Relaxed structures from a DFT study of these cases:
- S on As's site with added H near the interface of Al2O3 on As-terminated In0.5Ga0.5As(001)
- S on As's site near the interface of Al2O3 on As-terminated In0.5Ga0.5As(001)

They can include metastable forms and reference structures, such as a clean host or a free molecule. Learned potentials proposed many of the starting structures, and made any amorphous part.

A periodic cell (Al58As55Ga24H5In24O81S), relaxed in HSE06:
248
Lattice="11.849 0 0 0 11.7451 0 -0.5169 -0.4714 31.2563" pbc="T T T"
As 0.884 0.677 0.194
As 4.134 4.679 0.216
As 8.085 7.719 0.244
As 7.973 2.053 0.268
As 10.595 4.746 0.378
H 5.232 5.697 0.477
As 0.602 6.42 0.505
As 3.402 9.269 0.628
As 9.563 9.654 0.642
In 11.753 2.679 1.547
In 5.735 8.675 1.537
Ga 2.594 11.399 1.584
In 5.675 2.861 1.661
Ga 8.483 11.696 1.733
Ga 8.949 5.866 1.821
Ga 2.571 5.648 1.887
In 11.638 8.535 1.871
As 4.056 1.232 2.984
As 10.045 1.312 3.097
As 7.325 4.342 3.081
As 4.133 7.126 3.154
As 7.201 10.112 3.181
As 1.358 4.043 3.271
As 1.333 10.061 3.278
As 10.075 7.208 3.484
Ga 8.628 2.751 4.539
Ga 2.784 2.642 4.645
Ga 2.744 8.561 4.642
In 11.525 11.53 4.646
In 5.594 11.586 4.609
In 5.645 5.635 4.654
In 11.652 5.563 4.741
Ga 8.583 8.668 4.736
As 7.258 1.28 6.042
As 1.352 1.208 6.091
As 4.102 4.125 6.129
As 9.959 4.138 6.113
As 1.381 7.105 6.127
As 7.21 7.141 6.122
As 4.063 10.072 6.101
As 9.975 10.092 6.17
Ga 8.597 5.649 7.543
In 5.691 2.682 7.597
In 11.594 2.68 7.55
Ga 2.711 5.615 7.562
In 5.634 8.607 7.596
In 11.594 8.565 7.578
Ga 2.686 11.494 7.579
Ga 8.596 11.565 7.563
As 4.066 1.218 9.037
As 9.996 1.232 9.03
As 1.303 4.182 9.016
As 7.244 4.203 9.047
As 4.047 7.093 9.025
As 9.974 7.08 9.015
As 7.25 10.078 9.03
As 1.332 10.033 9.054
Ga 2.675 2.709 10.449
Ga 8.64 2.724 10.455
In 5.614 5.647 10.518
In 11.529 5.603 10.517
Ga 2.676 8.523 10.506
Ga 8.608 8.564 10.459
In 5.658 11.508 10.525
In 11.588 11.51 10.511
As 1.316 1.297 11.936
As 7.287 1.282 11.928
As 4.095 9.967 11.934
As 10.014 9.972 11.915
As 9.976 4.095 12.013
As 3.989 4.176 11.964
As 1.272 7.062 11.971
As 7.197 7.136 11.956
Ga 8.544 5.608 13.334
Ga 2.721 11.506 13.262
Ga 8.676 11.494 13.295
In 5.604 2.681 13.351
Ga 2.554 5.563 13.473
In 11.546 8.51 13.481
In 5.652 8.57 13.542
In 11.601 2.675 13.555
As 1.328 10.155 14.739
As 4.077 1.158 14.782
S 7.05 4.296 14.754
As 7.32 10.173 14.818
As 10.014 1.069 14.866
As 9.858 6.98 14.867
As 3.9 7.074 14.869
As 1.249 4.172 15.125
Ga 8.647 2.842 15.928
H 9.688 4.002 15.947
Ga 8.699 8.685 16.229
Ga 2.779 8.851 16.248
In 5.661 -0.209 16.367
Ga 2.697 2.486 16.361
In 5.37 5.728 16.542
In -0.18 11.448 16.512
In 11.403 5.697 16.576
As 0.669 7.959 17.442
As 6.549 7.926 17.518
H 8.52 0.492 17.62
As 7.386 1.507 17.624
As 4.55 3.501 17.636
As 2.033 0.511 17.693
As 10.538 9.427 17.812
As 4.645 9.572 17.811
As 10.062 4.606 18.526
H 0.967 7.703 18.904
Al 3.119 4.012 19.428
O 9.711 -0.1 19.745
O 1.547 4.747 19.817
O 0.078 2.108 19.931
O 7.025 5.987 19.911
Al 6.999 7.906 19.941
Al 1.598 1.112 19.998
Al -0.053 3.91 19.994
Al 7.506 1.866 20.106
Al 8.802 5.854 20.114
O 7.02 9.698 20.148
O 4.604 0.376 20.307
Al 10.45 1.266 20.424
O 2.85 2.486 20.429
Al 8.429 10.758 20.445
O 9.137 2.481 20.544
O 3.947 5.218 20.549
O 8.816 7.643 20.519
O 6.117 2.831 20.721
Al 5.735 10.893 20.652
Al 4.525 1.975 20.79
O 7.222 0.264 20.855
Al 5.587 5.81 20.9
Al 2.259 5.899 21.073
O 5.535 7.58 21.116
O 1.138 -0.044 21.228
O 2.715 7.59 21.413
O 0.488 6.413 21.631
O 8.857 5.042 21.727
O 11.334 3.796 21.796
Al 9.853 8.389 21.801
O -0.261 8.935 21.85
O 9.201 10.064 21.905
Al 4.222 8.383 22.026
O 4.832 10.099 22.034
Al 9.355 3.38 22.115
O 10.539 1.048 22.244
Al 0.703 10.463 22.323
O 6.298 5.162 22.433
Al 1.141 7.913 22.375
O 4.424 2.716 22.498
Al 6.213 3.358 22.485
O 2.142 4.891 22.581
O 7.828 2.591 22.699
Al 0.322 5.071 22.725
Al 2.85 3.373 22.972
Al 7.954 5.954 22.986
O 1.982 9.474 23.009
Al 9.848 11.283 23.002
O 9.287 7.254 23.076
Al -0.351 2.169 23.291
O 1.374 2.566 23.392
Al 4.864 11.031 23.604
O 4.15 7.781 23.731
O 11.409 10.863 23.707
O 5.952 0.805 23.753
O 10.098 3.154 23.797
O 8.545 0.046 24.032
Al 7.533 1.515 24.061
O 1.288 7.387 24.089
O 3.608 0.568 24.157
O 6.127 3.206 24.341
O 7.097 7.072 24.305
O -0.3 5.245 24.389
O 6.197 10.068 24.391
Al 4.712 1.967 24.511
O 8.314 4.924 24.452
Al 2.627 8.649 24.549
O 3.341 3.355 24.725
Al 5.409 7.237 24.83
Al 8.825 7.666 24.757
O 9.081 9.338 24.84
O 3.821 10.022 24.849
O 0.005 1.48 24.934
Al 9.983 4.487 25.021
Al 7.808 10.436 24.983
Al 6.685 4.681 25.144
Al -0.113 -0.206 25.311
Al 1.554 2.402 25.277
O 5.128 5.54 25.328
Al 0.868 6.223 25.355
Al 3.054 -0.27 25.683
O 7.954 1.715 25.833
Al 3.643 4.674 25.907
O 1.358 10.774 25.863
O 2.5 5.943 25.983
O 9.684 6.772 25.977
Al 5.38 9.911 26.01
O 2.503 1.315 26.322
O 5.006 1.964 26.316
O 1.047 3.67 26.324
O 2.27 8.484 26.303
O 5.353 8.154 26.35
O 10.403 0.129 26.473
O 9.895 3.539 26.519
Al 9.591 1.748 26.615
O 7.12 10.346 26.616
Al 6.614 2.36 26.802
O 6.823 4.125 26.788
O 4.419 11.117 26.916
O 0.353 6.773 26.962
Al 10.601 7.563 27.269
O 11.17 9.265 27.258
Al 1.156 9.587 27.306
O 3.573 3.872 27.514
Al 2.196 7.044 27.497
Al 3.55 2.046 27.579
Al 10.685 10.863 27.949
Al 1.151 3.659 28.048
Al 5.236 7.656 28.076
Al 7.752 10.032 28.238
O 3.868 6.554 28.274
O 8.469 8.459 28.303
O 0.536 11.137 28.34
O 9.428 1.955 28.395
Al 9.73 3.738 28.374
Al 6.782 4.877 28.38
O 6.615 6.613 28.432
O 6.957 2.045 28.463
O 1.819 8.498 28.641
O 1.911 2.133 28.67
O -0.449 4.121 28.733
O 1.73 5.304 28.749
O 9.11 11.125 28.695
Al 4.803 11.227 28.676
O 8.488 4.95 28.784
O 4.741 9.182 28.833
O 4.516 1.348 28.93
O 10.378 6.774 28.861
Al 3.647 4.919 29.021
O 6.608 11.169 29.036
Al 8.47 6.877 29.099
Al 8.053 0.807 29.214
O 5.475 4.124 29.275
Al -0.034 5.761 29.344
O 3.036 11.069 29.254
Al 1.592 0.455 29.367
Al 3.086 9.303 29.603
Al 5.721 2.374 29.725
H 9.464 9.41 30.471

A periodic cell (Al58As55Ga24H5In24O81S), relaxed in HSE06:
248
Lattice="11.849 0 0 0 11.7451 0 -0.5169 -0.4714 31.2563" pbc="T T T"
As 0.89 0.732 0.198
As 4.132 4.715 0.208
As 7.949 2.075 0.259
As 8.082 7.747 0.253
As 10.609 4.815 0.387
H 5.235 5.738 0.433
As 0.62 6.481 0.495
As 3.415 9.33 0.638
As 9.557 9.69 0.648
In 11.764 2.742 1.551
In 5.743 8.721 1.554
Ga 2.603 11.463 1.589
In 5.673 2.925 1.675
Ga 8.486 -0.004 1.75
Ga 8.957 5.928 1.837
Ga 2.581 5.709 1.888
In 11.644 8.594 1.874
As 4.053 1.3 2.997
As 10.045 1.383 3.101
As 7.324 4.414 3.086
As 4.137 7.186 3.166
As 7.196 10.174 3.197
As 1.361 4.113 3.279
As 1.336 10.128 3.279
As 10.08 7.277 3.495
Ga 8.627 2.834 4.545
In 5.593 11.66 4.625
Ga 2.784 2.718 4.663
In 5.651 5.708 4.677
Ga 2.746 8.635 4.651
In 11.532 11.605 4.655
In 11.656 5.634 4.756
Ga 8.59 8.744 4.752
As 7.248 1.378 6.046
As 1.348 1.29 6.109
As 4.096 4.207 6.149
As 9.944 4.232 6.127
As 1.376 7.19 6.135
As 7.207 7.229 6.142
As 4.056 10.154 6.115
As 9.973 10.181 6.184
Ga 8.593 -0.068 7.563
In 5.689 2.773 7.625
In 11.574 2.765 7.555
Ga 2.7 5.706 7.579
Ga 8.593 5.753 7.58
In 5.634 8.706 7.62
In 11.593 8.651 7.594
Ga 2.688 11.582 7.604
As 1.261 4.283 9.014
As 4.037 7.189 9.034
As 7.236 10.223 9.033
As 4.061 1.311 9.07
As 9.984 1.328 9.052
As 7.242 4.295 9.078
As 9.959 7.21 9.055
As 1.318 10.13 9.074
Ga 2.63 2.81 10.438
In 11.571 -0.141 10.539
Ga 8.638 2.82 10.496
In 11.492 5.691 10.543
In 5.605 5.753 10.538
Ga 2.669 8.623 10.517
Ga 8.603 8.757 10.478
In 5.671 -0.114 10.587
As 3.944 4.262 11.923
As 7.195 7.313 11.898
As 1.29 1.396 11.956
As 7.301 1.407 12.018
As 1.243 7.167 11.968
As 4.086 10.069 11.953
As 9.987 10.154 12.017
As 9.94 4.201 12.072
Ga 2.703 -0.142 13.276
Ga 8.451 5.762 13.309
In 5.586 2.848 13.363
Ga 2.557 5.671 13.438
Ga 8.697 -0.042 13.492
In 11.524 8.607 13.494
In 5.653 8.661 13.55
In 11.591 2.773 13.598
S 6.703 4.773 14.502
As 4.081 1.256 14.769
As 1.337 10.215 14.76
As 9.829 7.057 14.866
As 3.868 7.179 14.861
As 7.329 10.252 14.874
As 10.152 1.228 15.144
As 1.302 4.245 15.113
H 8.601 4.088 15.832
Ga 2.766 8.887 16.246
Ga 8.704 8.75 16.28
In 5.586 -0.181 16.361
Ga 2.728 2.543 16.388
In 11.432 5.746 16.482
In 5.341 5.783 16.469
Ga 8.948 2.819 16.625
In -0.09 11.45 16.591
As 6.524 7.946 17.491
As 0.67 7.956 17.45
As 4.584 3.548 17.646
As 2.122 0.549 17.736
H 8.366 0.224 17.773
As 7.346 1.35 17.77
As 4.631 9.594 17.828
As 10.575 9.44 17.872
As 10.106 4.465 18.381
H 0.987 7.647 18.899
Al 3.106 3.95 19.427
O 9.676 -0.213 19.75
O 1.511 4.662 19.794
O 6.958 5.895 19.836
Al -0.054 3.759 19.947
Al 6.972 7.836 19.888
Al 1.629 1.035 20.047
O 0.07 1.97 19.993
Al 8.713 5.706 20.009
Al 7.511 1.735 20.202
O 7.006 9.617 20.156
O 4.594 0.319 20.339
O 8.83 7.49 20.403
Al 10.462 1.079 20.515
O 2.844 2.456 20.52
Al 8.407 10.671 20.491
O 9.174 2.343 20.557
O 3.91 5.152 20.567
O 6.123 2.763 20.734
Al 5.713 10.812 20.658
Al 4.535 1.919 20.813
Al 5.552 5.749 20.88
O 7.202 0.154 20.968
Al 2.22 5.828 21.061
O 5.52 7.514 21.091
O 1.195 -0.128 21.269
O 2.703 7.513 21.414
O 8.818 4.963 21.643
O 0.462 6.37 21.612
O 11.245 3.821 21.681
Al 9.889 8.254 21.666
O -0.252 8.879 21.835
O 9.193 9.888 21.872
Al 4.209 8.313 22.018
O 4.811 10.026 22.038
Al 9.384 3.321 22.055
O 10.561 0.771 22.296
O 6.3 5.124 22.413
Al 1.141 7.85 22.378
Al 0.697 10.4 22.357
O 4.431 2.657 22.52
Al 6.217 3.325 22.476
O 2.076 4.792 22.547
O 7.835 2.564 22.673
Al 0.268 4.998 22.676
Al 2.793 3.258 22.886
Al 7.975 5.896 22.943
O 9.317 7.179 22.994
O 1.982 9.398 23.024
Al 9.783 10.88 23.21
Al -0.373 1.895 23.331
O 1.314 2.457 23.352
Al 4.842 10.977 23.597
O 10.133 3.003 23.722
O 4.154 7.724 23.726
O 5.942 0.754 23.761
O 11.451 10.719 23.81
O 8.521 0.032 24.025
Al 7.524 1.488 24.035
O 3.594 0.516 24.145
O 1.281 7.305 24.085
O 7.13 7.057 24.244
O 6.146 3.16 24.328
O 8.355 4.864 24.415
O -0.35 5.176 24.353
O 6.178 10.017 24.39
Al 4.695 1.931 24.477
O 9.09 9.446 24.526
Al 8.847 7.728 24.627
Al 2.626 8.575 24.557
O 3.293 3.306 24.676
Al 5.438 7.193 24.801
Al 10.001 4.304 24.933
O 3.811 9.968 24.859
O 0.026 1.385 24.995
Al 7.761 10.456 24.967
Al 6.714 4.635 25.121
Al 1.559 2.366 25.255
O 5.151 5.491 25.287
Al 0.851 6.129 25.337
Al -0.093 -0.294 25.388
Al 3.066 -0.305 25.688
O 7.939 1.67 25.826
Al 3.646 4.63 25.854
O 1.395 10.735 25.929
O 2.496 5.892 25.961
O 9.622 6.984 25.955
Al 5.369 9.85 26.006
O 2.509 1.287 26.31
O 4.99 1.96 26.289
O 1.02 3.648 26.281
O 5.369 8.095 26.332
O 2.264 8.428 26.311
O 10.375 0.058 26.492
O 9.896 3.461 26.479
Al 9.565 1.675 26.624
O 7.157 10.259 26.603
Al 6.6 2.333 26.784
O 6.844 4.096 26.768
O 0.33 6.723 26.928
O 4.455 11.097 26.895
Al 10.61 7.562 27.257
O 11.18 9.258 27.269
Al 1.173 9.55 27.335
O 3.559 3.854 27.479
Al 2.182 6.984 27.488
Al 3.541 2.033 27.561
Al 1.142 3.649 28.01
Al 10.677 10.835 27.996
Al 5.238 7.619 28.065
Al 9.726 3.707 28.34
O 3.868 6.522 28.257
Al 7.739 10.017 28.263
O 9.416 1.931 28.393
O 6.943 2.024 28.446
Al 6.786 4.846 28.364
O 6.619 6.581 28.431
O 8.447 8.46 28.37
O 0.521 11.12 28.371
O 1.902 2.127 28.643
O -0.459 4.101 28.705
O 1.716 5.294 28.714
O 1.817 8.451 28.652
O 9.094 11.115 28.721
Al 4.793 11.213 28.66
O 8.492 4.918 28.765
O 10.367 6.756 28.837
O 4.737 9.153 28.806
O 4.501 1.332 28.914
Al 3.65 4.891 28.997
O 6.591 11.163 29.019
Al 8.466 6.859 29.104
Al 8.037 0.8 29.224
O 5.463 4.098 29.243
O 3.024 11.043 29.211
Al -0.055 5.739 29.34
Al 1.59 0.453 29.362
Al 3.089 9.279 29.596
Al 5.71 2.353 29.713
H 9.455 9.446 30.478
